{"formula": "NiPtF6", "sg": "R-3", "xc": "r2SCAN+U", "root mean square atomic displacement (Ni, ∥ c, 298 K) [Å]": 0.079, "r.m.s. amplitude of thermal vibration of Ni transverse to the c-axis at T = 298 K [Å]": 0.084, "root mean square atomic displacement (Pt, ∥ c, 298 K) [Å]": 0.071, "r.m.s. amplitude of thermal vibration of Pt transverse to the c-axis at T = 298 K [Å]": 0.075, "root mean square atomic displacement (F, ∥ c, 298 K) [Å]": 0.110, "r.m.s. amplitude of thermal vibration of F transverse to the c-axis at T = 298 K [Å]": 0.103}
{"formula": "CuMgVO4", "sg": "Cmcm", "case": "electron carriers", "xc": "r2SCAN with spin–orbit coupling", "remark": "The undoped crystal's own electrons and holes change the coefficient by 10 μV/K or more up to 10¹⁸ per cm³ at 900 K, and the second set's often at heavier doping and lower temperature too. Those values hang on the gap, and on giving electrons and holes the same relaxation time. r2SCAN usually makes a gap too narrow. HSE06 gives these bands a gap of 2.62 eV; The electrons are so heavy that they may hop rather than move in bands, which the calculation assumes", "maximum power factor per unit relaxation time (PF/τ) at 300 K [×10¹⁰ W/(m K² s)]": 12, "maximum power factor per unit relaxation time (PF/τ) at 600 K [×10¹⁰ W/(m K² s)]": 21, "maximum power factor per unit relaxation time (PF/τ) at 900 K [×10¹⁰ W/(m K² s)]": 23}
{"formula": "Ba2Cu3P4", "sg": "Ibam", "xc": "HSE06 with spin–orbit coupling", "Seebeck coefficient along a at zero doping and T = 300 K [μV K⁻¹]": -3, "Seebeck coefficient along a at zero doping and T = 600 K [μV K⁻¹]": -8, "Seebeck coefficient along a at zero doping and T = 900 K [μV K⁻¹]": -10, "intrinsic Seebeck coefficient along the b axis at 300 K [μV K⁻¹]": 4, "intrinsic Seebeck coefficient along the b axis at 600 K [μV K⁻¹]": 6, "intrinsic Seebeck coefficient along the b axis at 900 K [μV K⁻¹]": 6}
{"formula": "YNiP", "sg": "P63/mmc", "xc": "r2SCAN", "ω_max [cm-1]": 381, "mean phonon frequency [cm-1]": 206, "first-moment Debye temperature [K]": 394, "maximum phonon gap [cm-1]": 93, "energy of zero-point lattice vibrations [meV/atom]": 38.2, "c_v at 298 K [J/g·K]": 0.382}